Calculated properties

Si(CH3)(OH)2–OSiH3 + HF (aqueous Si–O cleavage, low-k organosilicate cluster model) (1 further explicit water, etchant at 1 mol/L, associative path) was studied in ωB97M-V/C-PCM//B3LYP-D4 (remark: this method missed its lab check), where its G(reactant complex) − G(separated reactants) at 25 °C equals 22.0 kJ/mol, its free energy of activation from the separated reactants to the first transition state at 25 °C (Si–F bond formation with 2 hydrogen transfers) equals 92.9 kJ/mol, its G_rel of the intermediate (adduct, 25 °C, separated reactants as reference) equals 61.5 kJ/mol, its G(TS2) − ΣG(isolated reactants) for Si–O bond breaking with 2 H transfers at 25 °C equals 83.7 kJ/mol and its relative Gibbs energy of the post-reaction complex (25 °C, separated reactants as zero) equals 7.0 kJ/mol. Within ωB97M-V/SMD//B3LYP-D4, the Si-O bond-breaking step in the wet etch of Si(CH3)2(OH)-OSiH3 (cluster model of an organosilicate low-k dielectric) by aqueous OH⁻ with N(CH3)4⁺ (3 further explicit waters, etchant at 1 mol/L, its parts already together, associative path) (remark: this method missed its lab check) is found to have a G(reactant complex) − G(separated reactants) at 25 °C of -10.1 kJ/mol, a relative Gibbs energy of TS1 (Si-O formation, 25 °C, separated reactants taken as zero) of 51.9 kJ/mol, a G_rel of the intermediate (adduct, 25 °C, separated reactants as reference) of 41.5 kJ/mol, a Gibbs free energy of TS2 (Si–O bond cleavage) relative to the separated reactants at 25 °C of 48.4 kJ/mol and a relative Gibbs energy of the post-reaction complex (25 °C, separated reactants as zero) of -10.3 kJ/mol. the aqueous cleavage of the Ge-O bond of Ge(GeH3)(OH)2-OGeH3 (a cluster model of germanium's native oxide) by HF (3 further explicit waters, etchant at 1 mol/L, associative path) was studied in PBE0-D3(BJ)/SMD//B3LYP-D4 (remark: this method missed its lab check), where its G(reactant complex) − G(separated reactants) at 25 °C equals 15.2 kJ/mol, its relative Gibbs energy of TS1 (Ge-F formation, 25 °C, separated reactants taken as zero) equals 60.2 kJ/mol, its relative free energy ΔG of the adduct IM1 at 25 °C (separated reactants taken as zero) equals 25.1 kJ/mol, its ΔG of the second intermediate vs. separated reactants (adduct, 25 °C) equals 51.5 kJ/mol, its free energy of adduct intermediate IM3 with respect to the isolated reactants at 25 °C equals 25.2 kJ/mol and its Gibbs free energy change at 25 °C on going from the separated reactants to transition state 4 (breaking of the Ge-O bond) equals 26.5 kJ/mol. Within ωB97M-V/SMD//B3LYP-D4, the SiH(GeH3)2-GeH3 + HF2⁻ + NH4⁺ reaction (aqueous, Si-Ge cleavage, SiGe cluster model) (3 further explicit waters, etchant at 1 mol/L, its parts already together, associative path) (remark: this method missed its lab check) is found to have a G(reactant complex) − G(separated reactants) at 25 °C of 24.4 kJ/mol, a free energy of activation from the separated reactants to the first transition state at 25 °C (Si–F bond formation with 2 hydrogen transfers) of 75.8 kJ/mol, a relative free energy ΔG of the adduct IM1 at 25 °C (separated reactants taken as zero) of 67.0 kJ/mol, a relative free energy of the bond-cleaved second intermediate bearing a new group on its center (25 °C, sum of isolated reactants set to zero) of 95.1 kJ/mol, a Gibbs free energy of TS3 (H transfer) relative to the separated reactants at 25 °C of 95.8 kJ/mol and a relative Gibbs energy of the post-reaction complex (25 °C, separated reactants as zero) of -36.8 kJ/mol. the aqueous reaction Si(NH2)(OH)2-N(SiH3)2 + HF + H3O⁺ (Si–N cleavage, silicon nitride cluster model) (3 further explicit waters, etchant at 1 mol/L, its parts already together, associative path) was studied in ωB97M-V/SMD//B3LYP-D4 (remark: this method missed its lab check), where its G(reactant complex) − G(separated reactants) at 25 °C equals -19.1 kJ/mol. the wet-etch step in which aqueous OH⁻ cleaves Si(OH)3-F at the Si-F bond (2 further explicit waters, etchant at 1 mol/L, associative path) was studied in ωB97M-V/SMD//B3LYP-D4 (remark: this method missed its lab check), where its G(reactant complex) − G(separated reactants) at 25 °C equals -34.0 kJ/mol, its ΔG‡(TS1) vs. separated reactants (Si–O formation + H transfer, 25 °C) equals 15.9 kJ/mol, its G_rel of the intermediate (adduct, 25 °C, separated reactants as reference) equals -34.1 kJ/mol, its Gibbs free energy of TS2 (Si–F bond cleavage) relative to the separated reactants at 25 °C equals -28.9 kJ/mol and its relative Gibbs energy of the post-reaction complex (25 °C, separated reactants as zero) equals -48.9 kJ/mol. Within ωB97M-V/C-PCM//B3LYP-D4, Si–O cleavage by H3PO4 at SiF2-O in the SiF2O(SiH2O) ring (strained-SiO2 cluster model, aqueous) (3 further explicit waters, etchant at 1 mol/L, associative path) (remark: this method missed its lab check) is found to have a G(reactant complex) − G(separated reactants) at 25 °C of 20.2 kJ/mol, a relative free energy ΔG of the adduct IM1 at 25 °C (separated reactants taken as zero) of -8.1 kJ/mol, a G_rel of the 2nd TS (2 H transfers, T = 25 °C, zero at isolated reactants) of 1.3 kJ/mol, a ΔG of the second intermediate vs. separated reactants (adduct, 25 °C) of -24.0 kJ/mol, a TS3 free energy relative to the reactants at infinite separation (Si-O bond-forming step with H transfer, T = 25 °C) of 21.8 kJ/mol and a free energy of adduct intermediate IM3 with respect to the isolated reactants at 25 °C of -12.5 kJ/mol. Within LC-ωPBE-D3(BJ)/SMD//B3LYP-D4, acid hydrolysis of the Ge–O bond in the GeO2 cluster model Ge(OH)3-OGe(OH)3 by aqueous H3O⁺ (4 further explicit waters, etchant at 1 mol/L, associative path) (remark: this method missed its lab check; probably too high, as the hydronium must stay beside the bond) is found to have a G(reactant complex) − G(separated reactants) at 25 °C of 19.2 kJ/mol, a relative Gibbs energy of TS1 (Ge-O formation, 25 °C, separated reactants taken as zero) of 45.2 kJ/mol, a relative free energy ΔG of the adduct IM1 at 25 °C (separated reactants taken as zero) of 40.0 kJ/mol, a ΔG of the second intermediate vs. separated reactants (adduct, 25 °C) of 42.7 kJ/mol, a free energy of adduct intermediate IM3 with respect to the isolated reactants at 25 °C of 48.4 kJ/mol and a Gibbs free energy change at 25 °C on going from the separated reactants to transition state 4 (breaking of the Ge-O bond) of 50.5 kJ/mol.